DFT results

When a Ni<sub>3</sub>RuSi<sub>2</sub>(010) slab (Pmc2<sub>1</sub>, orthorhombic) (NSP calculation) is calculated with r²SCAN, the work function is 4.92 eV.